Calculated properties

ZrGa₂In intermetallic (P4/mmm) by HSE06 => formation enthalpy -0.39 eV atom⁻¹
CsLiCdTe₂ (cesium lithium cadmium telluride) (I4̄m2) by PET-OMat-S (machine-learned potential) => mean atomic volume 35.3 Å³ per atom
Mo₂CrMn₃ intermetallic (R3̄m), +1% equibiaxial strain in (0001) by MACE-MPA-0 (machine-learned potential) => lowest q = 0 optical phonon frequency ν_opt (minus sign if imaginary) 45.91 cm⁻¹
W₂Pt intermetallic (I4/mcm), constrained to the W₂Co lattice by PBEsol => lowest q = 0 optical phonon frequency ν_opt (minus sign if imaginary) 94.37 cm⁻¹